DFT results

the gas-phase reaction In(Me-amd) + H2O → In(OH) + HMe-amd (Me-amd: N,N'-dimethylacetamidinato) was studied in transition-state theory on ωB97M(2)//PBE0-D3(BJ) (remark: not checked against measurements; the saddle lies below the separated products; the reactants first form a complex; the barrier from the reactants' complex may be much higher), where its log10(k_obs/s⁻¹) under pseudo-first-order conditions, 100 Pa co-reactant, 200 °C equals 3.9, its log10(k_obs/s⁻¹) under pseudo-first-order conditions, 100 Pa co-reactant, 300 °C equals 3.6 and its log10(k_obs/s⁻¹) under pseudo-first-order conditions, 100 Pa co-reactant, 400 °C equals 3.4.
Within transition-state theory on PBE0-D3(BJ), the gas-phase reaction TiCp2Cl2 + H2O → TiCp2Cl(OH) + HCl (remark: not checked against measurements; the barrier from the reactants' complex may be much higher) is found to have a log10(k_obs/s⁻¹) under pseudo-first-order conditions, 100 Pa co-reactant, 200 °C of -8.1, a log10(k_obs/s⁻¹) under pseudo-first-order conditions, 100 Pa co-reactant, 300 °C of -6.3 and a log10(k_obs/s⁻¹) under pseudo-first-order conditions, 100 Pa co-reactant, 400 °C of -5.1.
Within transition-state theory on PBE0-D3(BJ), the gas-phase reaction PdCp(allyl) + HF → PdCpF + propene (remark: not checked against measurements; the saddle lies below the separated products; a ground state's spin is unsure; the products need a change of spin; the barrier from the reactants' complex may be much higher) is found to have a log10(k_obs/s⁻¹) under pseudo-first-order conditions, 100 Pa co-reactant, 200 °C of -5.5, a log10(k_obs/s⁻¹) under pseudo-first-order conditions, 100 Pa co-reactant, 300 °C of -4.1 and a log10(k_obs/s⁻¹) under pseudo-first-order conditions, 100 Pa co-reactant, 400 °C of -3.0.
the gas-phase reaction Zn(OiPr)2 + NH3 → Zn(NH2)(OiPr) + iPrOH was studied in transition-state theory on r²SCAN-D4//PBE0-D3(BJ) (remark: not checked against measurements; the saddle lies below the separated products; the reactants first form a complex; the barrier from the reactants' complex may be much higher), where its log10(k_obs/s⁻¹) under pseudo-first-order conditions, 100 Pa co-reactant, 200 °C equals 2.7, its log10(k_obs/s⁻¹) under pseudo-first-order conditions, 100 Pa co-reactant, 300 °C equals 2.6 and its log10(k_obs/s⁻¹) under pseudo-first-order conditions, 100 Pa co-reactant, 400 °C equals 2.6.
the gas-phase reaction AlEt3 + H2S → AlEt2(SH) + C2H6 was studied in transition-state theory on ωB97M-V//PBE0-D3(BJ) (remark: not checked against measurements; the barrier from the reactants' complex may be much higher), where its log10(k_obs/s⁻¹) under pseudo-first-order conditions, 100 Pa co-reactant, 200 °C equals 0.2, its log10(k_obs/s⁻¹) under pseudo-first-order conditions, 100 Pa co-reactant, 300 °C equals 0.6 and its log10(k_obs/s⁻¹) under pseudo-first-order conditions, 100 Pa co-reactant, 400 °C equals 0.9.
Within transition-state theory on ωB97M-V//PBE0-D3(BJ), the gas-phase reaction CrCp2 + H2O → CrCp(OH) + CpH (remark: not checked against measurements; unsure, as CCSD(T) disagrees; a ground state's spin is unsure; the products need a change of spin; the barrier from the reactants' complex may be much higher) is found to have a log10(k_obs/s⁻¹) under pseudo-first-order conditions, 100 Pa co-reactant, 200 °C of -13.3, a log10(k_obs/s⁻¹) under pseudo-first-order conditions, 100 Pa co-reactant, 300 °C of -10.6 and a log10(k_obs/s⁻¹) under pseudo-first-order conditions, 100 Pa co-reactant, 400 °C of -8.6.
Within transition-state theory on CCSD(T)//PBE0-D3(BJ), the gas-phase reaction BCl3 + H2S → BCl2(SH) + HCl (remark: not checked against measurements; the barrier from the reactants' complex may be much higher) is found to have a log10(k_obs/s⁻¹) under pseudo-first-order conditions, 100 Pa co-reactant, 200 °C of -7.5, a log10(k_obs/s⁻¹) under pseudo-first-order conditions, 100 Pa co-reactant, 300 °C of -5.7 and a log10(k_obs/s⁻¹) under pseudo-first-order conditions, 100 Pa co-reactant, 400 °C of -4.3.
Within transition-state theory on ωB97M-V//PBE0-D3(BJ), the gas-phase reaction Al(iPr)3 + NH3 → Al(iPr)2(NH2) + C3H8 (remark: not checked against measurements; the barrier from the reactants' complex may be much higher) is found to have a log10(k_obs/s⁻¹) under pseudo-first-order conditions, 100 Pa co-reactant, 200 °C of 1.0, a log10(k_obs/s⁻¹) under pseudo-first-order conditions, 100 Pa co-reactant, 300 °C of 1.2 and a log10(k_obs/s⁻¹) under pseudo-first-order conditions, 100 Pa co-reactant, 400 °C of 1.3.